Formula; Space group; Case; Functional; Work function [eV]
Nb-W compound NbW; Cmme; (010) slab, 4.5 Å thin film; PBEsol; 4.59